DFT results

## hexagonal AlTi₂C [P6₃/mmc], Co_{Ti}
optB86b-vdW on r²SCAN geometries results
remark: not checked against measurements
solution energy (against bulk Co and bulk Ti): 2.17 eV

## cubic Ir [Fm3̄m], (311) cleavage, split where the atomic layer spacing is 1.16 Å
DFT (r2SCAN) results
rigid separation energy (at a rigid opening of 1.05 Å): 3.596 J/m²
rigid separation energy (at a rigid opening of 1.4 Å): 4.628 J/m²
rigid separation energy (at a rigid opening of 1.9 Å): 5.640 J/m²
rigid separation energy (at a rigid opening of 2.6 Å): 6.337 J/m²
rigid separation energy (at a rigid opening of 3.6 Å): 6.656 J/m²
rigid separation energy (rigidly separated, far apart): 6.747 J/m²

## vapor-phase reaction of the trimethylenemethane complex Ru(TMM)(CO)₂ with CH₃OH yielding RuH(CH₃O)(TMM)(CO)₂, tmm: trimethylenemethane
ωB97X-D3(BJ) results
Hirshfeld charge on the Ru in the first reactant: 0.34 e
O-H distance (reacting bond in the second reactant): 0.96 Å
O-H Mayer bond order (reacting bond in the second reactant): 0.98
Hirshfeld charge on the O in the second reactant: -0.26 e

## bare Ru(0001) surface, surface Ru atom (bonded to 9 Ru, and to C and Ru of the adsorbate; 0.1 Å below the adsorbate-free surface's top heavy atom) beside reacted tricarbonyl(2,3-dimethylbutadiene)ruthenium (split into C8H10O2Ru (on Ru) and CO (on Ru)), surface coverage 0.99 nm⁻²
PBEsol ΔSCF on r²SCAN+rVV10 geometries results
remark: its lab check passed, but had no case like this; other products may be lower
core-level Ru 3d5/2 binding energy (from the Fermi level, calibrated to one measured line): 279.72 eV
core-level Ru 3d5/2 binding-energy shift (relative to the substrate's own line): -0.28 eV

## the third transition state in the aqueous cleavage of the Si-O bond of Si(OH)3-OSi(OH)3 (a cluster model of SiO2) by HF2⁻ with NH4⁺, 3 further explicit waters, etchant at 1 mol/L, its parts already together, associative path; at this point: Si-O breaks
B3LYP-D4/C-PCM results
Si-O distance (bond to the leaving group): 2.231 Å
magnitude of the imaginary frequency: 126 cm-1

## NH₂/NH-terminated amorphous Si₃N₄ (4.3 NH₂/nm², 4.3 NH/nm²), dimethylbis(methylcyclopentadienyl)hafnium adsorbed on a full inhibitor layer of acetylacetone (enol) (bound by Hacac + NH2* → C5H7O2* + NH3; 3.4 per nm²), A = 1.16 nm² per cell
transition-state theory on rev-vdW-DF2//r²SCAN+rVV10 results
remark: not checked against measurements; one patch of a glass that a learned potential made; the slab has a lower form; with estimated vibrations
Arrhenius activation energy of molecular desorption (250 °C): 0.58 eV
log10 of the rate constant of molecular desorption in s⁻¹ (150 °C): 11.5
log10 of the rate constant of molecular desorption in s⁻¹ (250 °C): 12.8

## freestanding polar orthorhombic (Pmn2_1) HfO₂ (010) slab with 8 cation layers, Miller indices referred to a 3.4 × 5.1 × 3.8 Å cell, clean surface
r²SCAN+rVV10 results
remark: not checked against measurements; it may have no barrier to the lower form; only metastable
mean bond length in cation layer 1 (counted from the surface, mean of both faces): 2.061 Å
mean bond length in cation layer 2 (counted from the surface, mean of both faces): 2.105 Å
mean bond length in cation layer 3 (counted from the surface, mean of both faces): 2.121 Å
mean bond length in cation layer 4 (counted from the surface, mean of both faces): 2.125 Å

## wurtzite GaN [P63mc], P on N's site next to interstitial H, charge -1, Cs symmetry, local vibrational mode: the highest of 3, mainly a stretch of Ga-H
DFT (r2SCAN) results
isotope shift of the harmonic wavenumber (D in place of the defect's H): -516.9 cm-1
harmonic H/D wavenumber ratio (D in place of the defect's H): 1.400

## an O vacancy with 2 N in place of 2 O beside it near the interface of amorphous Al2O3 on amorphous In3GaZn2O8, 0.4 Å into the amorphous Al2O3 from interface 1
hybrid DFT (HSE06) results
remark: one site in one model; shallow levels aren't counted; a broken-symmetry spin state
stable charge with the Fermi level at the VBM of amorphous In3GaZn2O8: 2 e
stable charge with the Fermi level at the CBM of amorphous In3GaZn2O8: 0.00 e

## gas-phase dissociative electron attachment e⁻ + Nb(NtBu)Br3 → NbBr3 + NtBu⁻
r²SCAN-D4//ωB97X-D3(BJ) results
remark: not checked against measurements; the double hybrid and the other functionals disagree
thermochemical threshold energy at 0 K: 5.29 eV

## antipolar orthorhombic (Pbca) HfO₂ co-doped with 3.12 cat.% Gd and 3.12 cat.% Nb, no applied stress, one SQS realization with cell contents Hf₃₀GdNbO₆₄
r²SCAN+rVV10 results
remark: not checked against measurements
shortest edge of the pseudocubic cell: 5.000 Å
middle edge of the pseudocubic cell: 5.056 Å
longest edge of the pseudocubic cell: 5.226 Å

## the reaction IrCl(CO)2* → IrCl(CO)* + CO* on Si-terminated IrSi(011) (axes b < a < c)
RPBE//rev-vdW-DF2 results
remark: this method puts whole depositions too far uphill
reaction energy (each species adsorbed separately): 0.40 eV

## gas-phase ion-pair formation e⁻ + GaMe2(OH2) → GaMe2⁻ + H2O⁺ + e⁻
CCSD(T)//ωB97X-D3(BJ) results
remark: not checked against measurements
thermochemical threshold energy at 0 K: 11.79 eV

## N on O's site in a stack of monoclinic HfO2(010) between Mo(110) electrodes with 5.6 more O per nm², 7.3 Å from the electrode's outer plane at interface 1, in the monoclinic HfO2, at a site bonded to 3 Hf, 9.4×10¹³ per cm²
hybrid DFT (HSE06) results
remark: one site in one model
charge state at the electrode's Fermi level: -1 e
number of Bader electrons that the electrode gains from the defect: -0.40
length of the N atom's shortest bond, to Hf: 1.99 Å
Bader charge of the N atom: -1.70 e

## diffusion of the interstitial Cu along the Σ3 (112)[1-10] symmetric tilt grain boundary in rock-salt TiN
DFT (PBEsol) results
remark: not checked against measurements
segregation energy from the same defect in bulk TiN (negative if bound): -6.25 eV

## InGaZnO₄ (amorphous), In atom (with a share of the trapped electrons; neighbours O at 2.14, 2.16, 2.28 and 2.58 Å; nearest metal Zn at 2.55 Å; 3.28 Å from the defect) at interstitial H (charge -1; as a hydroxyl; nearest metals Zn at 2.5 Å, Ga at 2.6 Å, Ga at 2.6 Å, Zn at 2.7 Å and In at 3.0 Å)
LAK on r²SCAN geometries results
remark: such values missed their lab check, which had only other elements; a learned potential made the glass; it may ionize in a larger cell; metals trap two of the electrons, and in HSE06 such forms are almost never as stable as charge +1; includes a lasting rearrangement of the glass
quadrupole coupling C_Q of ¹¹⁵In: -383 MHz
field-gradient asymmetry η: 0.59

## aqueous cleavage of the Si-H bond of SiH(SiH3)2-H (a cluster model of silicon) by HO2⁻ (keeping its O-O bond), 3 added explicit waters, c(etchant) = 1 mol/L, along the associative path
r²SCAN-D4/SMD//B3LYP-D4 results
remark: this method missed its lab check; the change with temperature is unreliable
log10 of the Eyring rate per bond in s⁻¹ (80 °C, 1 mol/L of etchant): 3.2

## bcc-Mo(110)/W₅Si₃/bcc-Mo(110) with a roughly 10 Å melt-quenched W₅Si₃ layer, ensemble mean of 3 small samples, stack listed upward from the bottom, close-packed rows parallel
DFT (r2SCAN) results
remark: this method missed its lab check; a learned potential made the glass; the film is partly ordered; it has moments that may be an artifact
rigid work of separation (at the weakest rigid cut): 5.01 J/m²
relaxed work of separation (at the weakest rigid cut): 4.11 J/m²

## diamond (C), Hf_{C}, M_tot = 0 μ_B at q = 0, M_tot = 1 μ_B at q = -1
DFT (r2SCAN) results
remark: one charge would lose its carrier to a band
mass-weighted displacement ΔQ between the charge states (0/-1): 5.86 amu^½ Å
largest displacement of an atom between the charge states (0/-1): 0.41 Å

## Ge(GeH₃)Cl₂⁺ + Cl dissociation pathway of isolated Ge(GeH₃)Cl₃⁺
ωB97M-V//ωB97X-D3(BJ) results
remark: not checked against measurements
dissociation energy at 0 K: 1.49 eV

## In2O3 (Ia-3) with Cl on 2.08% of the O sites (9.5×10²⁰ cm⁻³), periodic array of neutral dopants, at the undoped r2SCAN lattice, no spin-orbit coupling
DFT (r2SCAN) results
remark: not checked against measurements
dopant scattering potential for electrons (rms matrix element times cell volume, between states 0.62 Å⁻¹ apart and 1.21 eV from the band edge): 16 eV Å³

## free-standing (011) slab of polar orthorhombic (Pca21) ZrO₂ with 8 cation layers, ε_biaxial = -1.5%, 1 OH⁻(ads) on P+ and 1 H⁺(ads) on P− per cell of area 37 Å², polar axis ∥ [001]
r²SCAN+rVV10 results
remark: not checked against measurements
mean bond length in cation layer 1 (counted from the polarization's positive face): 2.085 Å
mean bond length in cation layer 2 (counted from the polarization's positive face): 2.128 Å
mean bond length in cation layer 3 (counted from the polarization's positive face): 2.142 Å
mean bond length in cation layer 4 (counted from the polarization's positive face): 2.139 Å
mean bond length in cation layer 5 (counted from the polarization's positive face): 2.138 Å
mean bond length in cation layer 6 (counted from the polarization's positive face): 2.138 Å

## Ta(NMe2)5 adsorbed on bare bixbyite Y2O3(111), adsorbed without dissociation, 0.52/nm²
RPBE-D3//r²SCAN+rVV10 results
remark: not checked against measurements
adsorption energy (negative if bound): -1.85 eV

## gaseous TaF4(NCO)
PBE0-D3(BJ) results
dipole moment: 0.85 D
HOMO energy: -10.05 eV
computed HOMO-LUMO gap: 7.23 eV
zero-point energy: 58.9 kJ/mol
standard entropy at 298 K: 406 J/(mol K)
harmonic wavenumber of the strongest infrared band: 2385 cm-1

## the gas-phase protolysis In(CH3)3 + HI → In(CH3)2I + CH4
PW6B95-D3(BJ)//ωB97X-D3(BJ) results
reaction enthalpy at 298 K: -191.2 kJ/mol

## the reaction CH3OH* → CH2OH* + H* on Mo(110) precovered with 10.7 F per nm², 1.12 nm² cell
r²SCAN+rVV10//rev-vdW-DF2 results
remark: the same calculation in rev-vdW-DF2 missed its lab check on clean surfaces' barriers; the layer has a lower arrangement that the search missed; the barrier may be too high, as the path starts above the reactants' lowest state; counts from the reactant's rearranged layer; the top may be too high, as its layer is in a higher form than the reactant's
energy of the transition state less that on the clean surface, both relative to the gas: 0.07 eV

## gas-phase dissociative electron attachment e⁻ + MoOCl(OiPr) → MoO(OiPr) + Cl⁻
ωB97M-V//ωB97X-D3(BJ) results
remark: not checked against measurements
thermochemical threshold energy at 0 K: 0.79 eV

## amorphous Si₂N₂O slab bearing NH₂ (1.7 nm⁻²), OH (3.4 nm⁻²) and NH (3.4 nm⁻²), reaction PH2(tBu) → C4H10P* + H* (by P-H scission, with the H going to the surface's N or O, opening one of the surface's Si-N bonds; PH2(tBu) = (tert-butyl)phosphine), A = 1.18 nm² per cell
r²SCAN+rVV10 results
remark: not checked against measurements; its edge-sharing tetrahedra may be unusually reactive; one patch of a glass that a learned potential made; the slab has a lower form
reaction energy (from the separated reactants to the adsorbed products, with the surface annealed): -0.50 eV

## TiO₂ in the rutile structure, (100) film strained 50% of the way to the lattice of IrO2, space group Pnn2, the ideal rutile cell's axes
DFT (PBEsol) results
remark: not checked against measurements; functionals give different space groups; undoped rutile TiO2 comes out much too soft
mean polar displacement of Ti along a: 0.000 Å
mean polar displacement of Ti along b: 0.000 Å
mean polar displacement of Ti along c: 0.147 Å

## non-crystalline In-Zn oxide of metal composition In:Zn = 2:1, O atom (bonded to 2 In and 1 Zn; 2.90 Å from the defect) at interstitial H (charge -1; as H on metal; nearest metals Zn at 1.6 Å, In at 2.1 Å, In at 3.1 Å, In at 3.6 Å and Zn at 3.6 Å)
DFT (r2SCAN) results
remark: not checked against measurements; a learned potential made the glass; usually not the lowest form at this charge; without the cell's charged background, about 0.2 eV higher per unit of positive charge; with the core hole its sign may differ
initial-state O 1s binding-energy shift (relative to its element's mean in the defect-free film): -0.22 eV
initial-state O 1s binding-energy shift (relative to the same atom without the defect): -0.12 eV

## deformation-type (intrinsic) stacking fault on (111) in a random fcc Cu₀.₅Pd₀.₅ alloy, unsegregated
DFT (r2SCAN) results
remark: this method missed its lab check
fault energy: 75.5 mJ/m²

## the aqueous cleavage of the Ta-N bond of TaO(OH)2-NHTaO(OH)2 (a cluster model of the oxidised surface of a nitride of Ta) by H3PO4, 3 further explicit waters, etchant at 1 mol/L, a path on which the metal first binds the new group
r²SCAN-D4/SMD//B3LYP-D4 results
remark: this method missed its lab check; includes the metal's uptake of water; the metal may hold too few waters; forms with a further bridge, which can be much lower, were left out
Gibbs energy of the reactant complex relative to the separated reactants (25 °C): -95.5 kJ/mol
Gibbs energy of the first transition state relative to the separated reactants (Ta-O forms, 25 °C): -76.3 kJ/mol
Gibbs energy of the intermediate relative to the separated reactants (with the bond whole and a new group other than water on the metal, 25 °C): -126.6 kJ/mol
Gibbs energy of the second transition state relative to the separated reactants (Ta-N breaks, 25 °C): -84.5 kJ/mol
Gibbs energy of the product complex relative to the separated reactants (25 °C): -172.3 kJ/mol